DFT results

Calculations on Al substituting for Zn in Y5AgZn2 (space group Fmmm) (1 in 8) with LDA (remark: doubtful: it includes the strain energy of another functional's geometry) yield a substitution energy E_sub of -0.1 eV.

With LDA, we obtain for As substituting for Se (site 1 of 2) in In4S3Se2Te (space group Cm) (1 in 6) (remark: doubtful: it includes the strain energy of another functional's geometry) a substitution energy E_sub of 1.4 eV.

With LAK, we obtain for Cl on the Te site (4-fold site) in AgPt₄Te₈ (space group #119) (site fraction 1/16) (remark: doubtful: it includes the strain energy of another functional's geometry) a substitution energy E_sub of -0.6 eV.

With r2SCAN, we obtain for Al on the Pb site (site 1 of 2) in SnHfPb₂O₆ (space group #146) (site fraction 1/6) a substitution energy E_sub of -1.2 eV.

With PBEsol, we obtain for Ag on the Mo site (site 2 of 2) in MoN (molybdenum mononitride) (space group #194) (site fraction 1/16) a substitution energy E_sub of 4.4 eV.

Calculations on Ge on the Ga site in Ga₂PdRhLa (space group #119) (site fraction 1/10) with PET-MAD-S 1.6 (machine-learned potential) (remark: doubtful: it relaxed to a cell whose proportions differ from the given one's by over 8%) yield a substitution energy E_sub of -0.1 eV.

Calculations on Tl substituting for Hg in Hg3AsS4Br (space group P63mc) (1 in 12) with PBEsol yield a substitution energy E_sub of 0.4 eV.

With PBEsol, we obtain for Tl on the In site in ordered In₀.₅Ga₀.₅Sn (space group #123) (site fraction 1/8) (remark: doubtful: the cells may differ in a second way, such as a distortion that only some of them made, so their differences needn't come from the stated change) a substitution energy E_sub of 0.5 eV.

Calculations on Cd substituting for Al in Y3CuAl3Si2 (space group P31m) (1 in 9) with PET-OMat-S (machine-learned potential) yield a substitution energy E_sub of 0.4 eV.

With PBEsol, we obtain for F on the O site in Bi₂Sr₅O₂ (space group #123) (site fraction 1/8) a substitution energy E_sub of -0.2 eV.

With WC, we obtain for Hg substituting for In (site 2 of 2) in NaScIn2Cl6 (space group R3) (1 in 8) (remark: doubtful: it includes the strain energy of another functional's geometry) a substitution energy E_sub of 1.5 eV.

With LDA, we obtain for P on the As site (site 2 of 4) in AlGa₆As₄Sb₃ (space group #1) (site fraction 1/8) (remark: doubtful: it includes the strain energy of another functional's geometry) a substitution energy E_sub of 0.0 eV.

Calculations on C substituting for Se in Cu2ZnSnSe4 (space group I-42m) (1 in 16) with vdW-DF-cx (remark: doubtful: it includes the strain energy of another functional's geometry) yield a substitution energy E_sub of 3.6 eV.

Calculations on Se substituting for O in Sr3GeO (space group Pnma) (1 in 8) with r2SCAN yield a substitution energy E_sub of 3.0 eV.

Calculations on Co on the Ag site in AgY₂NaSe₄ (space group #10) (site fraction 1/4) with PET-OMat-S (machine-learned potential) yield a substitution energy E_sub of 1.1 eV.

With GAM, we obtain for N on the O site in antiperovskite SnBa₃O (site fraction 1/8) (remark: doubtful) a substitution energy E_sub of 4.3 eV.